{"formula": "Pd₄CuZn₃", "sg": "I4/mmm", "xc": "r2SCAN meta-GGA", "remark": "elastically unstable", "11 component of the elastic stiffness tensor in Voigt notation [GPa]": 265, "12 component of the elastic stiffness tensor in Voigt notation [GPa]": 76.3, "13 component of the elastic stiffness tensor in Voigt notation [GPa]": 145, "33 component of the elastic stiffness tensor in Voigt notation [GPa]": 216, "44 component of the elastic stiffness tensor in Voigt notation [GPa]": 86.0, "66 component of the elastic stiffness tensor in Voigt notation [GPa]": -24.8}
{"formula": "La3SnO", "sg": "P-1", "xc": "r²SCAN+rVV10", "11 component of the elastic stiffness tensor in Voigt notation [GPa]": 76.7, "12 component of the elastic stiffness tensor in Voigt notation [GPa]": 30.8, "13 component of the elastic stiffness tensor in Voigt notation [GPa]": 37.8, "22 component of the elastic stiffness tensor in Voigt notation [GPa]": 75.1, "23 component of the elastic stiffness tensor in Voigt notation [GPa]": 35.4, "33 component of the elastic stiffness tensor in Voigt notation [GPa]": 54.0}
{"formula": "Ta₄AlSi", "sg": "I422", "xc": "r2SCAN meta-GGA", "11 component of the elastic stiffness tensor in Voigt notation [GPa]": 325, "12 component of the elastic stiffness tensor in Voigt notation [GPa]": 173, "13 component of the elastic stiffness tensor in Voigt notation [GPa]": 129, "33 component of the elastic stiffness tensor in Voigt notation [GPa]": 370, "44 component of the elastic stiffness tensor in Voigt notation [GPa]": 157, "66 component of the elastic stiffness tensor in Voigt notation [GPa]": 136}
{"formula": "La₃Mg₃IrIn₂", "sg": "P6̄2m", "xc": "r2SCAN meta-GGA", "11 component of the elastic stiffness tensor in Voigt notation [GPa]": 79.7, "12 component of the elastic stiffness tensor in Voigt notation [GPa]": 35.9, "13 component of the elastic stiffness tensor in Voigt notation [GPa]": 35.4, "33 component of the elastic stiffness tensor in Voigt notation [GPa]": 79.5, "44 component of the elastic stiffness tensor in Voigt notation [GPa]": 31.0}
{"formula": "Cu₂ZnNiTe₄", "sg": "I4̄2m", "xc": "r²SCAN+rVV10", "11 component of the elastic stiffness tensor in Voigt notation [GPa]": 65.9, "12 component of the elastic stiffness tensor in Voigt notation [GPa]": 56.5, "13 component of the elastic stiffness tensor in Voigt notation [GPa]": 53.8, "33 component of the elastic stiffness tensor in Voigt notation [GPa]": 63.3, "44 component of the elastic stiffness tensor in Voigt notation [GPa]": 18.9, "66 component of the elastic stiffness tensor in Voigt notation [GPa]": 15.1}
{"formula": "HfAsSe", "sg": "Immm", "xc": "r2SCAN meta-GGA", "44 component of the elastic stiffness tensor in Voigt notation [GPa]": 63.7, "55 component of the elastic stiffness tensor in Voigt notation [GPa]": 88.8, "66 component of the elastic stiffness tensor in Voigt notation [GPa]": 56.6}
{"formula": "SrLaGaS₄", "sg": "P2₁/m", "xc": "r²SCAN+rVV10", "remark": "elastically unstable", "44 component of the elastic stiffness tensor in Voigt notation [GPa]": 19.3, "55 component of the elastic stiffness tensor in Voigt notation [GPa]": 36.6, "66 component of the elastic stiffness tensor in Voigt notation [GPa]": -3.5, "15 component of the elastic stiffness tensor in Voigt notation [GPa]": -17.6, "25 component of the elastic stiffness tensor in Voigt notation [GPa]": 1.0, "35 component of the elastic stiffness tensor in Voigt notation [GPa]": 1.5}
{"formula": "NaMgBO₃", "sg": "C2/c", "xc": "r2SCAN meta-GGA", "46 component of the elastic stiffness tensor in Voigt notation [GPa]": -16.4}
{"formula": "KScS2", "sg": "R-3m", "xc": "r2SCAN meta-GGA", "11 component of the elastic stiffness tensor in Voigt notation [GPa]": 107, "12 component of the elastic stiffness tensor in Voigt notation [GPa]": 29.5, "13 component of the elastic stiffness tensor in Voigt notation [GPa]": 28.4, "33 component of the elastic stiffness tensor in Voigt notation [GPa]": 97.1, "44 component of the elastic stiffness tensor in Voigt notation [GPa]": 33.8, "14 component of the elastic stiffness tensor in Voigt notation [GPa]": 10.8}
{"formula": "C₁₆H₂₂O₁₄P₄Pr₂", "sg": "P1̄", "xc": "r²SCAN+rVV10", "11 component of the elastic stiffness tensor in Voigt notation [GPa]": 49.7, "12 component of the elastic stiffness tensor in Voigt notation [GPa]": 28.0, "13 component of the elastic stiffness tensor in Voigt notation [GPa]": 21.1, "22 component of the elastic stiffness tensor in Voigt notation [GPa]": 68.0, "23 component of the elastic stiffness tensor in Voigt notation [GPa]": 28.0, "33 component of the elastic stiffness tensor in Voigt notation [GPa]": 64.1}
{"formula": "Sr₂Ga₃Ge", "sg": "Pmm2", "xc": "r2SCAN meta-GGA", "11 component of the elastic stiffness tensor in Voigt notation [GPa]": 134, "12 component of the elastic stiffness tensor in Voigt notation [GPa]": 12.8, "13 component of the elastic stiffness tensor in Voigt notation [GPa]": 30.0, "22 component of the elastic stiffness tensor in Voigt notation [GPa]": 88.0, "23 component of the elastic stiffness tensor in Voigt notation [GPa]": 12.4, "33 component of the elastic stiffness tensor in Voigt notation [GPa]": 139}
{"formula": "KB₂₁H₁₈", "sg": "C2", "xc": "r2SCAN meta-GGA", "46 component of the elastic stiffness tensor in Voigt notation [GPa]": 1.5}
{"formula": "Sr₃Ti₂MoO₉", "sg": "C2/m", "xc": "r²SCAN+U", "46 component of the elastic stiffness tensor in Voigt notation [GPa]": 24.6}
{"formula": "C₅H₆ClN₃O₂", "sg": "P1̄", "xc": "r²SCAN+rVV10", "11 component of the elastic stiffness tensor in Voigt notation [GPa]": 22.9, "12 component of the elastic stiffness tensor in Voigt notation [GPa]": 8.0, "13 component of the elastic stiffness tensor in Voigt notation [GPa]": 4.4, "22 component of the elastic stiffness tensor in Voigt notation [GPa]": 32.7, "23 component of the elastic stiffness tensor in Voigt notation [GPa]": 11.0, "33 component of the elastic stiffness tensor in Voigt notation [GPa]": 43.2}
{"formula": "RhBi₃", "sg": "Pnma", "xc": "r²SCAN+rVV10", "11 component of the elastic stiffness tensor in Voigt notation [GPa]": 99.1, "12 component of the elastic stiffness tensor in Voigt notation [GPa]": 32.3, "13 component of the elastic stiffness tensor in Voigt notation [GPa]": 34.6, "22 component of the elastic stiffness tensor in Voigt notation [GPa]": 80.9, "23 component of the elastic stiffness tensor in Voigt notation [GPa]": 38.6, "33 component of the elastic stiffness tensor in Voigt notation [GPa]": 59.9}
{"formula": "ZnNi₃O₇", "sg": "R3̄", "xc": "r²SCAN+U", "15 component of the elastic stiffness tensor in Voigt notation [GPa]": 1.4}